When CaSiP₂O₈ (C2/c) (-3.6% [001] uniaxial strain) is calculated with RS-DDH, the computed band gap is 9.41 eV. When ScAuGa (C2/m) is calculated with r2SCAN meta-GGA, the computed band gap is 0.00 eV. We ran HSE06 hybrid DFT on PbMgZn2Te4 (P3m1) and found that its computed band gap is 1.64 eV. We ran B1WC on CO₂ (Pbcn) and found that its computed band gap is 8.31 eV. We ran HSE06 hybrid DFT on MnCoNi14 (Amm2) (-3.6% uniaxial strain along [010]) and found that its computed band gap is 0.00 eV. We ran DFT (PBEsol) on MgSn₂As₂ (Cmc2₁) (+2% axial strain along [100] at fixed cross-section) and found that its computed band gap is 0.00 eV. We ran DFT (PBEsol) on Ru₉Pt (P-6m2) (sheared by +1.8% between the [1-100] and [11-20] axes) and found that its computed band gap is 0.00 eV. We ran r2SCAN meta-GGA on TaNb3P8 (P1) (+2.4% biaxial strain in the (001) plane) and found that its computed band gap is 0.00 eV.